Computed values

According to r2SCAN meta-GGA, P2Te2O9 [Cc] (remark: signs depend on the cell's orientation) has an electrooptic constant r<sub>33</sub> of 4.15 pm/V, an electrooptic constant r<sub>51</sub> of -1.02 pm/V, an electrooptic constant r<sub>62</sub> of -0.98 pm/V, an electrooptic constant r<sub>31</sub> of -0.56 pm/V, an electrooptic constant r<sub>21</sub> of -0.43 pm/V and an electrooptic constant r<sub>23</sub> of -0.34 pm/V. At the HSE06 + spin-orbit coupling level, hole carriers in Ga<sub>2</sub>Ba<sub>3</sub>N<sub>4</sub> [Pnna] shows a Seebeck coefficient α for a doping density of 1e+18/cm³ at 600 K of 761 μV K⁻¹, a Seebeck coefficient α for a doping density of 1e+19/cm³ at 600 K of 563 μV K⁻¹, a Seebeck coefficient α for a doping density of 1e+20/cm³ at 600 K of 365 μV K⁻¹ and a Seebeck coefficient α for a doping density of 1e+21/cm³ at 600 K of 174 μV K⁻¹. At the r2SCAN meta-GGA level, GaInZnSe<sub>2</sub>S<sub>2</sub> [C2] (temp. 300 K) shows a cubic-to-harmonic force ratio in percent at classical thermal displacements of 19, a % of heat-carrying phonon scattering from 4ph processes of 8 and a percent of lattice heat conduction due to interband phonon tunneling of 1. According to r²SCAN+U, Ruddlesden-Popper Fe<sub>2</sub>Sr<sub>3</sub>O<sub>6</sub> (temp. 600 K) has a κ<sub>ph</sub> ∥ a of 2.9 W/mK, a phonon thermal conductivity along b of 2.9 W/mK and a lattice thermal conductivity κ<sub>l</sub> in the c direction of 2.2 W/mK. At the r2SCAN meta-GGA level, TaB2 [I41/amd] (remark: without LO-TO splitting) shows a maximum zone-center phonon frequency (no LO-TO splitting) of 785 cm⁻¹. According to PBEsol + spin-orbit coupling, IrRhLa [Imma] has a plasma frequency ω<sub>p</sub> of 2.5 eV, an RMS Fermi speed of 0.29 ×10⁶ m/s, an electronic density of states N(E<sub>F</sub>) for both spin directions of 0.52 per eV per atom, an electron–phonon coupling constant λ of 0.35, a λ<sub>tr</sub> of 0.37 and a phonon energy at which the cumulative transport electron-phonon coupling reaches half its total of 12 meV. According to r2SCAN meta-GGA, spinel sodium molybdate has a wavenumber of the highest-lying longitudinal polar phonon of 916 cm⁻¹. At the r²SCAN+U level, ZnCoSnO4 [Imma] shows a phonon cut-off frequency ν<sub>max</sub> of 653 cm⁻¹, a highest zone-center longitudinal optical phonon frequency of 653 cm⁻¹, a DOS-weighted average phonon frequency ω<sub>av</sub> of 344 cm⁻¹, a Debye temperature from the mean phonon frequency of 660 K, a largest gap in the phonon spectrum of 0 cm⁻¹ and a zero-point energy of 64.0 meV per atom.